- Nd2Mn4Ir13 (space group R3m, rhombohedral), (10-11) face: r²SCAN specific surface energy 2.0 J/m²
- Li2ReBr6 (space group C2/m, monoclinic), (021) face: r2SCAN+rVV10 specific surface energy 0.2 J/m²
- Sc5Ge3 (space group P63/mcm, hexagonal), (0001) face: r2SCAN+rVV10 specific surface energy 1.5 J/m²
- Hf3As (space group C2/c, monoclinic), (201) face: r²SCAN specific surface energy 2.0 J/m²
- BaSi3O4 (space group P-62c), (21-30) surface: r²SCAN (remark: perhaps lowered by a distortion) specific surface energy 0.1 J/m²
- Li2Mg6Al (space group C2/m, monoclinic), (13-1) face: r²SCAN specific surface energy 0.6 J/m²
- BiIn2Te3 (space group Immm, orthorhombic), (103) face: RPBE specific surface energy 0.1 J/m²
- K2CuCl5 (space group I4mm, tetragonal), (312) face: r2SCAN+rVV10 (remark: may be polar) specific surface energy 0.3 J/m²
- CuPt-ordered In2SbAs, (01-18) face: r2SCAN+rVV10 specific surface energy 0.6 J/m²
- Co3Ge5Si (space group C2/m), (110) surface: r²SCAN specific surface energy 1.1 J/m²
- Ti3Mo3B4 (space group Amm2, orthorhombic), (011) face: r²SCAN specific surface energy 3.3 J/m²
- FeAl3Si2 (space group Pbcn), (001) surface, no spin: GGA-PBEsol specific surface energy 1.5 J/m²
- Nb3Ru5B2 (space group P4/mbm), (110) surface: r²SCAN specific surface energy 3.0 J/m²
- Ni7InSi16 (space group Fm-3m, cubic), (111) face, NSP calculation: r²SCAN specific surface energy 0.7 J/m²
- Ti2Be3Zn (space group P63/mmc, hexagonal), (11-23) face: r²SCAN specific surface energy 2.4 J/m²
- Cu7AuP8N16 (space group I-4, tetragonal), (114) face: r²SCAN (remark: may be polar) specific surface energy 1.4 J/m²
- LiIrIn2 (space group Fm-3m, cubic), (331) face: r²SCAN specific surface energy 1.0 J/m²
- HfNi2Si2 (space group I4/mmm), (112) surface, no spin: r²SCAN specific surface energy 2.1 J/m²
- In31MoTe16S32 (space group Cm, monoclinic), (001) face: r2SCAN+rVV10 (remark: may be polar) specific surface energy 0.5 J/m²
- RhPS (space group P213, cubic), (201) face: r²SCAN (remark: may be polar) specific surface energy 1.7 J/m²
- Li2Ga2TeS3 (space group C2, monoclinic), (110) face: r2SCAN+rVV10 specific surface energy 0.6 J/m²
- Gd15Cu16SbO48 (space group Cm, monoclinic), (100) face: r²SCAN (remark: may be polar) specific surface energy 1.3 J/m²
- orthorhombic HoCrO3, (121) face: r2SCAN+U specific surface energy 1.8 J/m²
- Mn2VGe (space group Fm-3m, cubic), (331) face: r2SCAN+rVV10 specific surface energy 1.9 J/m²
- Cu15Al4Ge (space group P4/mmm), (115) surface: r²SCAN specific surface energy 1.4 J/m²
- Mg2RhSi2 (space group C2/m, monoclinic), (20-1) face: r²SCAN specific surface energy 1.0 J/m²
- MgFeTi(PO4)3 (space group R3c, rhombohedral), (11-20) face: r2SCAN+U specific surface energy 1.2 J/m²
- ScPdSn (space group P-62c), (10-11) surface: r²SCAN specific surface energy 1.2 J/m²
- MgAg12Zn6 (space group R-3, rhombohedral), (21-31) face: r²SCAN specific surface energy 1.0 J/m²
- Y6GaSe5 (space group C2/m, monoclinic), (131) face: r²SCAN specific surface energy 0.7 J/m²
- Fe5Pt4 (space group I4/mmm), (211) surface: r²SCAN specific surface energy 2.0 J/m²
- AgP15 (space group P-1, triclinic), (1-11) face: r2SCAN+rVV10 specific surface energy 0.2 J/m²